Simulation summary

r2SCAN+rVV10 run on cubic (NH4)2B12H12 (Fm-3, No. 202) finished: electron effective mass = 0.61 m_e
r2SCAN+rVV10 run on rhombohedral As2Te2Se (R-3m, No. 166) finished: gap slope with pressure = -31.8 meV/GPa, theoretical gap slope with log volume = 0.99 eV, theoretical least direct gap slope with log volume = 3.87 eV, hydrostatic bulk modulus = 31.0 GPa
r2SCAN run on monoclinic Ba2In2Sn2P (C2/m, No. 12) finished: formation energy = -0.64 eV/atom
r2SCAN run on orthorhombic K2PtS2 (Immm, No. 71) finished: electron effective mass = 0.70 m_e
r2SCAN+U run on Ca3Cr2Si4O14 (C2/c) finished: elastic constant (C44) = 37.5 GPa, elastic constant (C55) = 66.5 GPa, elastic constant (C66) = 64.3 GPa, elastic constant (C15) = 13.1 GPa, elastic constant (C25) = 16.7 GPa, elastic constant (C35) = 7.5 GPa
r2SCAN run on La5FeAu2 (Pbam) finished: largest spin moment within a sphere = 0.85 μB, best other order less best altermagnet = -12 meV per magnetic atom
r2SCAN+rVV10 run on tetragonal CsDyTe4 (P4/nbm, No. 125) finished: nearest neighbours (Te–Te) = 2.80 Å, nearest neighbours (Dy–Te) = 3.19 Å, nearest neighbours (Cs–Te) = 3.90 Å
r2SCAN run on Ca3Ga2Ge3O12 garnet finished: bulk over shear modulus = 1.82, longitudinal sound speed = 7.29 km/s, transverse sound speed = 4.10 km/s, mean sound speed = 4.56 km/s, Debye temperature = 602 K, minimum lattice thermal conductivity = 1.7 W/(m K) [experimental value: Debye temperature 565 K (garnet, single crystal, from elastic constants, from measured elastic constants, Brillouin scattering)]
r2SCAN run on cubic Zr6Zn23 (Fm-3m, No. 225) finished: interband ε2 (0.5 eV) = 60, interband ε2 (0.75 eV) = 33, interband ε2 (1 eV) = 40, interband ε2 (1.25 eV) = 50, interband ε2 (1.5 eV) = 31, interband ε2 (2 eV) = 26
r2SCAN run on tetragonal CuAl (I4_1/amd, No. 141) finished: plasma frequency = 7.94 eV, rms Fermi velocity = 9.71 ×10⁵ m/s, resistivity times mean free path = 8.13 ×10⁻¹⁶ Ω m², lowest plasma frequency = 7.44 eV, highest plasma frequency = 8.17 eV, resistivity times mean free path along best axis = 7.70 ×10⁻¹⁶ Ω m²
r2SCAN run on hexagonal NpSeF (P-6m2, No. 187) finished: magnetic moment = 0.00 μB/atom
r2SCAN run on alunite (KAl3(SO4)2(OH)6) finished: field gradient Vzz (K) = -1.18 ×10²¹ V/m², field gradient's asymmetry (K) = 0.00, quadrupole coupling size (K) = 1.72 MHz, highest NQR line (K) = 0.861 MHz, field gradient Vzz (Al) = 2.66 ×10²¹ V/m², field gradient's asymmetry (Al) = 0.11